DFT results

Sc5Rh2 in C2/c; r2SCAN; mean Bader charge on scandium atoms 1.24 e; mean Bader charge on rhodium atoms -3.10 e
La3Y2In3 in Immm; r2SCAN; reflectivity at 450 nm 54 %; reflectivity at 550 nm 61 %; reflectivity at 633 nm 59 %; reflectivity at 650 nm 59 %
SnGeTe3 in P-31m; r2SCAN+rVV10; number of 5s electrons per tellurium atom in filled states 1.8; occupied Te 5s band center relative to the Fermi level -11.14 eV; number of 5p electrons per tellurium atom in filled states 4.2; occupied Te 5p band center relative to the Fermi level -2.68 eV
β-strontium imide; r2SCAN; mean Bader charge on strontium atoms 1.49 e; mean Bader charge on nitrogen atoms -1.68 e; mean Bader charge on hydrogen atoms 0.19 e